Simulation summary

| formula | space group | case | functional | electronic density of states near the Fermi level (within about 0.2 eV) [states/eV per atom] |
|---|---|---|---|---|
| (001) Cu5Al surface | P2/m, No. 10 | 19.0 Å film | DFT (PBE) | 0.305 |
| (110) TaVC2 surface | P4/mmm, No. 123 | 4.3 Å film | DFT (PBEsol) | 0.478 |